amorphous form of InGaZnO$_4$, In atom (with a share of the trapped electrons; neighbours O at 2.13, 2.20, 2.29 and 2.33 Å; nearest metal Zn at 2.66 Å; 1.62 Å from the defect) at an O vacancy (charge 0; the missing O was bonded to 1 In, 2 Ga and 1 Zn; nearest metals In at 1.6 Å, Zn at 2.0 Å, Ga at 2.3 Å, Ga at 2.5 Å and Ga at 2.8 Å) by DFT (r2SCAN) (remark: such values missed their lab check, which had only other elements; a learned potential made the glass) -> quadrupole coupling constant C_Q of ¹¹⁵In -140 MHz, EFG tensor asymmetry 0.54